First-principles data

Calculations on CuCoS2 [P21/m] with PBEsol (remark: doubtful) yield a static dielectric constant of 20.6.
Calculations on B6 P1 [No. 166] with PBEsol yield a static dielectric constant of 7.9.
With PBEsol, we obtain for K2HfH6 [P-62m] a static dielectric constant of 7.0.
With PBEsol, we obtain for ordered HgSi0.5Ge0.5O3 [No. 148] (remark: doubtful) a static dielectric constant of 24.6.
With PBEsol, we obtain for ordered Sr0.5Ca0.5Y2O4 [No. 38] a static dielectric constant of 21.3.
With PBEsol, we obtain for As2 Na2 Th1 [No. 164] a static dielectric constant of 21.8.
With PBEsol, we obtain for Li1 O2 Ta1 [No. 194] a static dielectric constant of 13.9.
Calculations on ordered AgAlS1.5Te0.5 [No. 5] with PBEsol yield a static dielectric constant of 9.3.